Calculated properties

InGa3AsSb3 in Pmm2, No. 25, neutral arsenic vacancy defect, 32-atom cell, chemical potentials of the pure elements by r2SCAN+rVV10+SOC (remark: doubtful: it includes the strain energy of another functional's geometry) -> E_form 2.86 eV
K2SnTeO6 in R3, neutral K interstitial, 40-atom cell, from the pure elements by HSE (remark: doubtful: it includes the strain energy of another functional's geometry) -> E_form 0.73 eV